Calculated properties

At the RPBE//rev-vdW-DF2 level, cyclo[CH2CH2CH2CH2CH2CH2CH2CH]* → cyclo[CH2CH2CH2CH2CH2CH2CHCH]* + H* on θ-CuAl2(001) with Al termination (remark: not checked against measurements) shows a ΔE_rxn (species adsorbed separately) of 0.28 eV.